{"compound": "cubic RuSi", "space_group": "Pm-3m", "system": "Sb diffusing by the vacancy mechanism, occupying the Si lattice site, associated with a missing Si atom", "method": "PBEsol on r2SCAN geometries", "remark": "not checked against measurements", "binding energy of the solute–vacancy pair (positive values mean binding) [eV]": 0.53}
{"compound": "Cl diffusion along the Σ13 (431)[-111] symmetric tilt grain boundary in fcc Cu", "method": "RPBE", "remark": "the same calculation in r2SCAN missed its lab check", "energy of Cl in the substitutional position above its ground-state configuration there [eV]": 0.05, "energy of the Cl_Cu–V_Cu pair relative to the most stable Cl state there [eV]": 0.00, "interstitial or interstitialcy Cl defect energy, with the most stable Cl state there as zero [eV]": 0.17}
{"compound": "the aqueous cleavage of the Si-P bond of Si(OH)3-PH2 (a cluster model of phosphorus-doped silicon) by HF2⁻", "system": "3 further explicit waters, etchant at 1 mol/L, associative path", "method": "DLPNO-CCSD(T)/CBS//B3LYP-D4 plus ωB97M-V/SMD solvation", "remark": "this method missed its lab check", "Gibbs energy ΔG of the post-reactive complex relative to the reactants at infinite separation (25 °C) [kJ mol⁻¹]": -83.6}
{"compound": "reaction Pt(CH2CHCH2)2* → Pt(CH2CHCH2)* + CH2CHCH2* on Si-terminated PtSi(011) (axes b < a < c) precovered with 15.8 Si per nm²", "system": "cell cross-section 1.58 nm^2", "method": "RPBE//rev-vdW-DF2", "remark": "the surface itself rearranges; the barrier may be far too high, as the path may not begin at the reactant's lowest pose; the search may have missed a lower arrangement of the layer", "E_TS − E_IS, with the adsorbed reactant as initial state [eV]": 0.83}
{"compound": "amorphous In-Ga oxide (In:Ga = 1:2)", "system": "O atom (neighbours Ga at 1.84 Å (which has 4 O), Ga at 1.89 Å (5 O), Ga at 2.11 Å (5 O)), defect-free, quenched sample 7, 1 eV broadening, energy scale calibrated to ZnO's measured peak", "method": "r2SCAN with half a core hole", "remark": "not checked against measurements; a learned potential made the glass", "maximum cross-section σ_max of the 1st of 3 O K-edge absorption peaks [Mb]": 1.25, "O K-edge absorption cross section at the 2nd of 3 peaks [Mb]": 0.95, "O K-edge absorption cross section at the 3rd of 3 peaks [Mb]": 0.45}
{"compound": "GeH2(OH)-GeH3/H2O etch reaction (germanium cluster model, Ge-Ge bond breaking, H3PO4-assisted, aqueous)", "system": "3 additional explicit water molecules, 1 M etchant, direct pathway without adduct formation", "method": "ωB97M-V/SMD//B3LYP-D4", "remark": "this method missed its lab check; ωB97M-V's barriers for Ge and SiGe are far above those from measured etch rates", "gas-phase electronic energy component of the Gibbs free energy of activation at 25 °C [kJ mol⁻¹]": 139.9, "continuum solvation correction ΔΔG_solv to the free-energy barrier at 25 °C [kJ mol⁻¹]": -37.2, "contribution of the zero-point energy change to the free energy of activation at 25 °C [kJ mol⁻¹]": 0.2, "thermal enthalpy part of the Gibbs energy barrier at 25 °C [kJ mol⁻¹]": -0.7, "contribution of the entropy of activation to ΔG‡ at 25 °C (−TΔS‡) [kJ mol⁻¹]": 52.2}
{"compound": "3C-SiC", "space_group": "F-43m", "system": "Be on Si's site, net spin 1 μB at charge -1 and 0 μB at charge -2", "method": "HSE06 + one-dimensional multiphonon theory", "remark": "from an extrapolated curve; other routes probably dominate; near or past the s-wave limit, so it only shows fast capture; such values missed their lab check badly, and real capture can be far faster", "direct MPE hole capture cross section at 150 K (initial charge -2) [cm²]": 1.3e-14}
{"compound": "gas-phase formation of Si(OCH3)4 and HF from SiF(OCH3)3 and CH3OH by protonolysis", "method": "PBE0-D3(BJ)//ωB97X-D3(BJ)", "ΔH_rxn at 298 K [kJ mol⁻¹]": 35.8}
{"compound": "CH3CH(CH3)OH* decomposition to CH3C(CH3)OH* + H* over Mo(110) in the presence of coadsorbed ethylcyclopentadienyl (EtCp) at 2.3 nm⁻²", "system": "cell cross-section 1.75 nm^2", "method": "optB88-vdW//rev-vdW-DF2", "remark": "the same calculation in rev-vdW-DF2 missed its lab check on clean surfaces' barriers; the clean surface's cell may differ in width", "transition-state destabilization relative to the clean surface, both energies referenced to the gas (positive = less stable) [eV]": 0.69}
{"compound": "pristine cobalt (0001) substrate", "system": "surface Co atom (bonded to H and 9 Co, and to Si of the adsorbate; 0.1 Å above the adsorbate-free surface's top heavy atom; one of 3 alike) beside the adsorbed product of the step SiH3* → SiH2* + H* (earlier: SiH4 dissociates at its bond to H), θ = 1.19 nm⁻²", "method": "r2SCAN ΔSCF on r2SCAN+rVV10 geometries", "remark": "its lab check passed, but had no case like this; its calibration, in a metal, may not carry over; the product may have lower forms; about the mean of a spin-split line", "BE(Co 2p3/2) relative to the Fermi edge with single-line experimental calibration [eV]": 778.43}
{"compound": "amorphous ternary oxide containing indium and zinc in a mole ratio of 1 to 3", "system": "O atom (bonded to 1 In and 3 Zn; 3.31 Å from the defect) at an O vacancy (charge +2; the missing O was bonded to 4 Zn; nearest metals Zn at 2.2 Å, Zn at 2.4 Å, Zn at 2.5 Å, Zn at 2.8 Å and Zn at 3.5 Å)", "method": "LAK on r2SCAN geometries", "remark": "such values missed their lab check; a learned potential made the glass; the sign means little, as η is near 1", "¹⁷O quadrupolar coupling constant C_Q [MHz]": 2.37}
{"compound": "gas-phase dissociative ionization e⁻ + Rh(iPr-amd)(C2H4) → Rh(iPr-amd)⁺ + C2H4 + 2 e⁻", "system": "iPr-amd: N,N'-diisopropylacetamidinato", "method": "ωB97M-V//ωB97X-D3(BJ)", "remark": "not checked against measurements", "thermodynamic threshold (T = 0 K) [eV]": 7.94}
{"compound": "H2* → 2 H* on MeCp-precovered Ru(0001) (2.5 MeCp nm⁻²)", "system": "cell cross-section 1.59 nm^2", "method": "r2SCAN+rVV10//rev-vdW-DF2", "remark": "not checked against measurements; an adsorbed state may be short-lived", "ΔE_r (each adsorbed species calculated separately) [eV]": -0.87}
{"compound": "amorphous ternary oxide containing indium and gallium in a mole ratio of 2 to 1", "system": "In atom (bonded to 5 O at 2.08 to 2.16 Å), quenched structure 7, no defects", "method": "r2SCAN", "remark": "such values missed their lab check, which had only other elements; a learned potential made the glass", "C_Q(¹¹⁵In) [MHz]": 120, "η_Q": 0.40}
{"compound": "gaseous TiOBr2", "system": "name: dibromooxotitanium", "method": "binary-encounter-Bethe (BEB) theory on G0W0 levels//ωB97X-D3(BJ)", "remark": "not checked against measurements", "total electron impact ionisation cross-section at 12 eV [Å²]": 0.337, "total electron impact ionisation cross-section at 15 eV [Å²]": 2.47, "total electron impact ionisation cross-section at 20 eV [Å²]": 5.78, "total electron impact ionisation cross-section at 30 eV [Å²]": 9.76, "total electron impact ionisation cross-section at 50 eV [Å²]": 12.6, "total electron impact ionisation cross-section at 70 eV [Å²]": 13.1}
{"compound": "cubic Mo3Al", "space_group": "Pm-3n", "system": "Sn incorporated on the Mo sublattice (Sn_Mo)", "method": "PBEsol on r2SCAN geometries", "remark": "not checked against measurements", "heat of solution of tin (references: bulk Sn and bulk Mo) [eV]": 2.18}